Calculated properties

Sc₃GaN (Pm-3m, No. 221) by HISS+SOC → density of electronic states g(E) within roughly 0.4 eV on either side of the Fermi level 0.369 states/eV per atom
MoAu₈ (I4/mmm, No. 139) by DFT-PBEsol → bulk modulus B0 174 GPa